## SrLa2Ta2N6 in I4/mmm
DFT-r2SCAN results
calculated smallest direct gap including spin–orbit coupling (SOC): 0.42 eV

## Br2I4LiU in C2/m, No. 12
r2SCAN+rVV10 results
electron density-of-states effective mass: 5.7 m0
effective density of states for electrons at T = 300 K: 3.4e+20 cm⁻³
CB1–CB2 separation within the CBM spin channel: 0.04 eV
hole effective mass: 2.3 m0
valence band DOS mass: 3.1 m0
NV (300 K): 1.4e+20 cm⁻³

## ThMn2Ge2 in I4/mmm
DFT-r2SCAN results
R(450 nm): 46 %
R(550 nm): 51 %
R(633 nm): 51 %
R(650 nm): 50 %

## LiMnS5Y2 in Cmc21, No. 36
DFT-r2SCAN results
closest Mn–S contact distance: 2.33 Å
closest Li–S contact distance: 2.36 Å
closest Y–S contact distance: 2.77 Å

## Ba4Na2O11Ru2 in Amm2, No. 38
DFT-r2SCAN results
E_f: -2.13 eV per atom

## F3Fr2Tl in Cmcm, No. 63
DFT-r2SCAN results
electron effective mass along c: 0.28 m0
electron mass parallel to the b-axis: 0.68 m0
electron mass parallel to the a-axis: 1.7 m0

## PbPt in P63/mmc, No. 194
DFT-r2SCAN results
optical dielectric constant (real part, 633 nm): -13
imaginary part of the dielectric function at 633 nm: 16

## K2NpCl7 in C2/c
r2SCAN+U results
K 3p orbital occupancy per atom: 6.0
band center ε_3p − E_VBM of occupied K states: -11.71 eV
Np 6d orbital occupancy per atom: 2.4
Np 5f orbital occupancy per atom: 3.6
band center ε_5f − E_VBM of occupied Np states: -1.66 eV
Cl 3p orbital occupancy per atom: 5.4

## YbAgSn in P-6m2
DFT-r2SCAN results
Yb 5d orbital occupancy per atom: 1.9
mean energy of the filled ytterbium 5d states measured from the Fermi level: -3.29 eV
Yb 4f orbital occupancy per atom: 13.8
mean energy of the filled ytterbium 4f states measured from the Fermi level: -0.20 eV
Ag 4d orbital occupancy per atom: 9.8
mean energy of the filled silver 4d states measured from the Fermi level: -5.18 eV

## AuCa3In2 in P4/mmm, No. 123
DFT-r2SCAN results
R(450 nm): 50 %
R(550 nm): 55 %
R(633 nm): 68 %
R(650 nm): 70 %

## Be2Cl6LiRb in R-3, No. 148
r2SCAN+rVV10 shifted to the HSE06 gap results
no(589 nm): 1.63
refractive index nc at 589 nm: 1.56

## Fe3Ir2 in C2/m, No. 12
DFT-r2SCAN results
C46: 2.9 GPa

## DyPdAl in Pnma
DFT-r2SCAN results
interband imaginary permittivity ε″ at 3 eV: 8.8
interband imaginary permittivity ε″ at 5 eV: 7.7

## C14H10FNO2 in P-1, No. 2
r2SCAN+rVV10 shifted to the HSE06 gap results
static index of refraction (electronic only): 1.81
high-frequency dielectric constant: 3.28
real refractive index (589 nm): 1.86
zero-frequency electronic birefringence Δn(0): 0.309
optical anisotropy Δn (589 nm): 0.348
Abbe number (νd): 21

## Br6GeKNp in P-31c, No. 163
r2SCAN+U results
K 3p orbital occupancy per atom: 6.0
band center ε_3p − E_VBM of occupied K states: -13.23 eV
Np 6d orbital occupancy per atom: 1.7
Np 5f orbital occupancy per atom: 4.2
band center ε_5f − E_VBM of occupied Np states: -0.31 eV
Ge 4s orbital occupancy per atom: 2.0

## Ca8Rh3Ag2 in Cmmm
DFT-r2SCAN results
worst-axis ρ0λ: 49.0 ×10⁻¹⁶ Ω m²